tetragonal ZrVSb (I4/mmm) / HSE12s / min. optical phonon freq. at Γ (imag. as negative): 83.65 cm-1
tetragonal ScZr₃Al₂ (P-4m2) / MACE-MPA-0 (machine-learned potential) / min. optical phonon freq. at Γ (imag. as negative): 68.50 cm-1
ZnAlPSe (R3m) / PBEsol / min. optical phonon freq. at Γ (imag. as negative): 76.19 cm-1
tetragonal Ga₂Se₂Te (I4₁md), -1.5% biaxial strain in the (110) plane / r²SCAN / min. optical phonon freq. at Γ (imag. as negative): 45.71 cm-1
zinc-blende SiGe, +2.25% uniaxial strain along [110] / WC / min. optical phonon freq. at Γ (imag. as negative): 399.3 cm-1
rhombohedral Hf₃Si₃N₈ (R-3m) / PBEsol / min. optical phonon freq. at Γ (imag. as negative): 115.6 cm-1 / mean electronic dielectric constant ε_∞: 8.129 / zero-frequency electronic refractive index (directional average): 2.851
tetragonal SrSc₃Zn₂ (P4/mmm) / PBEsol / min. optical phonon freq. at Γ (imag. as negative): 58.92 cm-1 / ab-plane electron-phonon resistivity at 300 K: 63.57 μΩ cm / phonon-limited resistivity along the c axis at 300 K: 130.0 μΩ cm / e-ph coupling constant: 0.599 / mean free path of electrons at 300 K: 2.238 nm
cubic MgZrIrIn (F-43m), +1.5% biaxial strain in the (001) plane / PET-OMat-S (machine-learned potential) / min. optical phonon freq. at Γ (imag. as negative): 122.1 cm-1
tetragonal BaBiO₂I (I4mm), +6.75% shear strain between [100] and [001] / r²SCAN / min. optical phonon freq. at Γ (imag. as negative): 52.44 cm-1 / mean electronic dielectric constant ε_∞: 5.078 / zero-frequency electronic refractive index (directional average): 2.253
LiNbO3-type ZnGeO3 (R3c) / PBEsol / min. optical phonon freq. at Γ (imag. as negative): 123.1 cm-1 / mean phonon thermal conductivity κ_ph at a temperature of 300 K: 9.725 W m-1 K-1 / κ_L perpendicular to c at 300 K: 9.584 W m-1 K-1 / c-axis phonon thermal conductivity κ_ph at T = 300 K: 10.01 W m-1 K-1 / average lattice thermal conductivity of the isotopically pure crystal at 300 K: 9.905 W m-1 K-1
monoclinic CsVBr₆ (C2/m) / PBEsol / min. optical phonon freq. at Γ (imag. as negative): 25.51 cm-1
cubic Ni₃AgN (Pm-3m), +1.5% biaxial strain in the (001) plane / PBEsol / min. optical phonon freq. at Γ (imag. as negative): 144.5 cm-1
trigonal Ge₆S₅Se (P-3m1) / MACE-MPA-0 (machine-learned potential) / min. optical phonon freq. at Γ (imag. as negative): -85.43 cm-1
monoclinic In₂Te₅ (C2/m) / rVV10 / min. optical phonon freq. at Γ (imag. as negative): 33.37 cm-1
MgCd3SeTe3 (Pmm2), +2% uniaxial strain along [010] / r²SCAN / min. optical phonon freq. at Γ (imag. as negative): 33.38 cm-1 / mean electronic dielectric constant ε_∞: 6.624 / zero-frequency electronic refractive index (directional average): 2.574
orthorhombic RbKNaTiOF₅ (Imm2) / HSE06 / min. optical phonon freq. at Γ (imag. as negative): 44.11 cm-1